Calculations on ordered Sn$_{0.5}$Si$_{0.5}$O$_2$ (Pmn2$_1$, #31) with PBE yield a theoretical band gap of 1.91 eV.
Calculations on a (10-10)-oriented surface of L11 CuPt (R-3m, #166) (5.5 Å film) with LDA (remark: doubtful: it includes the strain energy of another functional's geometry) yield a surface energy of 2.65 J/m2.
Calculations on a (11-20)-oriented surface of TiSiC$_2$ (P3m1, #156) (4.9 Å film) with HSE03 yield an electron affinity of 3.53 eV.
With LDA, we obtain for ordered Si$_{2.5}$Ge$_{1.5}$C (I-4m2, #119) a density of states within about 0.2 eV of the Fermi level of 0.130 states/eV per atom.
Calculations on a (10-10) film of ZnO (about 11 Å thick, with Cd for the outermost Zn) with PBE yield an electron affinity of 4.63 eV.
Calculations on a (11-20)-oriented surface of Mo$_2$CrVN$_4$ (P-3m1, #164) (7.0 Å film) with SevenNet-0 (machine-learned potential) yield a surface energy of 1.61 J/m2.
Calculations on a (0001)-oriented surface of quartz (SiO$_2$) (P3$_2$21, #154) (7.3 Å film) with HSE06 yield a theoretical band gap of 5.36 eV. Measurements on bulk SiO2 (quartz, P3121) find a band gap of 9.0 eV (approximate).
With r²SCAN, we obtain for a 2D form of ZrHf$_2$Se$_6$ an ionization energy of 5.79 eV.